First-principles data

r2SCAN + one-dimensional multiphonon theory with HSE06 coupling gives interstitial Au in β-Si3N4 (space group P63/m) (net spin 1 μB at charge 0 and 0 μB at charge -1) (remark: such values missed their lab check badly, and real capture can be far faster) a direct nonradiative multiphonon electron capture cross section at T = 300 K, initial charge state 0 of 9e-21 cm².

HSE06 + one-dimensional multiphonon theory gives copper substituting for hafnium (Cu$_{\mathrm{Hf}}$) in monoclinic HfO$_{2}$ (spin magnetic moments of 2 and 1 μB in charge states -1 and -2, respectively, metastable in charge state -1) (remark: the host also self-traps holes; from an extrapolated curve; near or past the s-wave limit, so it only shows fast capture; such values missed their lab check badly, and real capture can be far faster) a σ$_{p}$ (direct multiphonon, 300 K, q = -2) of 8.4e-14 cm², a σ$_{p}$ (direct multiphonon, 150 K, q = -2) of 1.8e-13 cm², a σ$_{p}$ (direct multiphonon, 450 K, q = -2) of 5e-14 cm², a direct multiphonon rate coefficient for hole capture at T = 300 K into the defect with initial charge q = -2 of 5.5e-07 cm³/s and an activation energy of the hole capture cross section near 300 K for charge state -2 of -0.03 eV.

HSE06 + one-dimensional multiphonon theory predicts that gold substituting for silicon (Au$_{\mathrm{Si}}$) in 4H-SiC (h configuration on the Si sublattice, M(q = 0) = 3 μ_B, M(q = -1) = 2 μ_B) (remark: from an extrapolated curve; other routes probably dominate; such values missed their lab check badly, and real capture can be far faster) has a direct nonradiative multiphonon electron capture cross section at T = 300 K, initial charge state 0 of 2.6e-23 cm², a direct nonradiative multiphonon electron capture cross section at T = 150 K, initial charge state 0 of 1.2e-23 cm², a direct nonradiative multiphonon electron capture cross section at T = 450 K, initial charge state 0 of 9e-23 cm², an electron capture coefficient C$_{n}$ at 300 K by direct multiphonon capture, initial charge state 0 of 5.1e-16 cm³/s and an E$_{a}$ of the electron capture cross section around 300 K, defect initially in charge state 0 of 0.06 eV.

r2SCAN + one-dimensional multiphonon theory with HSE06 coupling predicts that nickel substituting for silicon (Ni$_{\mathrm{Si}}$) in zinc blende Si$_{0.5}$Ge$_{0.5}$ (ordered-alloy cell, N↑ − N↓ equivalent to 1 μB with defect charge -1 and 2 μB with defect charge -2) (remark: the spin is unsure; the carrier changes its orbital on the way; other routes probably dominate; such values missed their lab check badly, and real capture can be far faster) has a direct nonradiative multiphonon electron capture cross section at T = 300 K, initial charge state -1 of 5.8e-17 cm².

HISS + one-dimensional multiphonon theory with HSE06 coupling predicts that osmium substituting for silicon (Os$_{\mathrm{Si}}$) in quartz (SiO$_{2}$) (space group P3$_{2}$21) (spin magnetic moments of 0 and 1 μB in charge states 0 and -1, respectively, metastable in charge state -1) (remark: the spin is unsure; a lower electronic state was found; the carrier changes its orbital on the way; a real capture probably passes through an excited state; from an extrapolated curve; depends on where the coupling is taken; such values missed their lab check badly, and real capture can be far faster) has a direct nonradiative multiphonon electron capture cross section at T = 300 K, initial charge state 0 of 2.5e-18 cm².

HSE06 + one-dimensional multiphonon theory predicts that the carbon–gallium complex (C$_{\mathrm{i}}$–Ga$_{\mathrm{Si}}$) in Si (spin magnetic moments of 0 and 1 μB in charge states +1 and 0, respectively, metastable in charge state 0) (remark: it has rearranged away from the named sites; one vibration describes it poorly; from an extrapolated curve; near or past the s-wave limit, so it only shows fast capture; such values missed their lab check badly, and real capture can be far faster) has a direct nonradiative multiphonon electron capture cross section at T = 300 K, initial charge state +1 of 2.6e-13 cm², a direct nonradiative multiphonon electron capture cross section at T = 150 K, initial charge state +1 of 3.2e-13 cm², a direct nonradiative multiphonon electron capture cross section at T = 450 K, initial charge state +1 of 1.8e-13 cm², an electron capture coefficient C$_{n}$ at 300 K by direct multiphonon capture, initial charge state +1 of 5.3e-06 cm³/s and an E$_{a}$ of the electron capture cross section around 300 K, defect initially in charge state +1 of -0.02 eV.

r2SCAN + one-dimensional multiphonon theory with HSE06 coupling predicts that sulfur substituting for oxygen (S$_{\mathrm{O}}$) in monoclinic ZrO$_{2}$ (space group P2$_{1}$/c) (on O bonded to 3 Zr at 2.09 Å on average, magnetization 1 μB per cell at charge +1 and 0 μB per cell at charge 0) (remark: it has rearranged away from the named sites; one charge is never the lowest (negative U); other routes probably dominate; depends on where the coupling is taken; such values missed their lab check badly, and real capture can be far faster) has a direct nonradiative multiphonon electron capture cross section at T = 300 K, initial charge state +1 of 1.5e-20 cm².

r2SCAN + one-dimensional multiphonon theory with HSE06 coupling gives a vacancy of N in wurtzite AlN (space group P63mc) (net spin 1 μB at charge +2 and 0 μB at charge +1) (remark: such values missed their lab check badly, and real capture can be far faster) a σ$_{p}$ (direct multiphonon, 300 K, q = +1) of 1.5e-20 cm².

HSE06 + one-dimensional multiphonon theory gives selenium substituting for oxygen (Se$_{\mathrm{O}}$) in indium gallium zinc oxide InGaZnO$_{4}$ (space group P2/m) (cation-ordered model, O sublattice site surrounded by 2 Ga + 2 Zn at 2.03 Å on average, spin moment 1 μB at charge +1 and 0 μB at charge 0, higher-energy local minimum at charge 0) (remark: one charge is never the lowest (negative U); depends on where the coupling is taken; such values missed their lab check badly, and real capture can be far faster) a σ$_{p}$ (direct multiphonon, 300 K, q = 0) of 4.1e-16 cm², a σ$_{p}$ (direct multiphonon, 150 K, q = 0) of 2.9e-16 cm², a σ$_{p}$ (direct multiphonon, 450 K, q = 0) of 6.1e-16 cm², a direct multiphonon rate coefficient for hole capture at T = 300 K into the defect with initial charge q = 0 of 3.4e-09 cm³/s and an activation energy of the hole capture cross section near 300 K for charge state 0 of 0.02 eV.

DD-r2SCAN + one-dimensional multiphonon theory with HSE06 coupling predicts that a vacant silicon site (Va$_{\mathrm{Si}}$) in HfSiO$_{4}$ (space group I4$_{1}$/amd) (spin magnetic moments of 1 and 0 μB in charge states -3 and -4, respectively, metastable in charge state -3) (remark: one charge is never the lowest (negative U); an unsure charge correction; the carrier changes its orbital on the way; from an extrapolated curve; other routes probably dominate; such values missed their lab check badly, and real capture can be far faster) has a σ$_{p}$ (direct multiphonon, 300 K, q = -4) of 6.3e-22 cm².

HSE06 + one-dimensional multiphonon theory predicts that the vacancy–boron complex (Va$_{\mathrm{Ga}}$–B$_{\mathrm{Ga}}$) in gallium nitride GaN (spin magnetic moments of 1 and 0 μB in charge states +2 and +1, respectively, metastable in charge state +1) (remark: the same atoms are lower as another defect; the spin is unsure; may be a broken-symmetry spin state; the carrier changes its orbital on the way; such values missed their lab check badly, and real capture can be far faster) has a σ$_{p}$ (direct multiphonon, 300 K, q = +1) of 4.7e-18 cm², a σ$_{p}$ (direct multiphonon, 150 K, q = +1) of 1.2e-18 cm², a σ$_{p}$ (direct multiphonon, 450 K, q = +1) of 8e-18 cm², a direct multiphonon rate coefficient for hole capture at T = 300 K into the defect with initial charge q = +1 of 4.7e-11 cm³/s and an activation energy of the hole capture cross section near 300 K for charge state +1 of 0.04 eV.

HSE06 + one-dimensional multiphonon theory predicts that chromium substituting for gallium (Cr$_{\mathrm{Ga}}$) in beta-Ga$_{2}$O$_{3}$ (Ga site with O coordination number 4 and average bond distance 1.84 Å, supercell moment 1 μB for charge +2, 2 μB for charge +1, metastable atomic arrangement for charge +1) (remark: the host also self-traps holes; the repulsion is overstated; such values missed their lab check badly, and real capture can be far faster) has a σ$_{p}$ (direct multiphonon, 300 K, q = +1) of 3.4e-21 cm², a σ$_{p}$ (direct multiphonon, 150 K, q = +1) of 1.3e-22 cm², a σ$_{p}$ (direct multiphonon, 450 K, q = +1) of 1.4e-20 cm², a direct multiphonon rate coefficient for hole capture at T = 300 K into the defect with initial charge q = +1 of 2e-14 cm³/s and an activation energy of the hole capture cross section near 300 K for charge state +1 of 0.10 eV.

HISS + one-dimensional multiphonon theory with HSE06 coupling predicts that rhenium substituting for gallium (Re$_{\mathrm{Ga}}$) in gallium arsenide GaAs (overall spin moment 1 μB when the defect charge is +1, 0 μB when it is 0) (remark: from an extrapolated curve; other routes probably dominate; such values missed their lab check badly, and real capture can be far faster) has a σ$_{p}$ (direct multiphonon, 300 K, q = 0) of 1.9e-20 cm².

r2SCAN + one-dimensional multiphonon theory with HSE06 coupling predicts that copper substituting for indium (Cu$_{\mathrm{In}}$) in bixbyite In$_{2}$O$_{3}$ (In site with O coordination number 6 and average bond distance 2.18 Å, supercell moment 2 μB for charge 0, 1 μB for charge -1, metastable atomic arrangement for charge -1) (remark: one charge would lose its carrier to a band; such values missed their lab check badly, and real capture can be far faster) has a direct nonradiative multiphonon electron capture cross section at T = 300 K, initial charge state 0 of 1.5e-19 cm².

HISS + one-dimensional multiphonon theory with HSE06 coupling predicts that substitutional ruthenium (Ru$_{\mathrm{C}}$) in cubic diamond (C) (overall spin moment 1 μB when the defect charge is +1, 0 μB when it is 0) (remark: from an extrapolated curve; other routes probably dominate; such values missed their lab check badly, and real capture can be far faster) has a σ$_{p}$ (direct multiphonon, 300 K, q = 0) of 2.7e-22 cm².

r2SCAN + one-dimensional multiphonon theory with HSE06 coupling predicts that a cobalt interstitial defect (Co$_{\mathrm{i}}$) in sapphire (Al$_{2}$O$_{3}$) (overall spin moment 1 μB when the defect charge is 0, 0 μB when it is -1) (remark: one charge is never the lowest (negative U); a lower electronic state was found; depends on where the coupling is taken; such values missed their lab check badly, and real capture can be far faster) has a direct nonradiative multiphonon electron capture cross section at T = 300 K, initial charge state 0 of 2.2e-18 cm².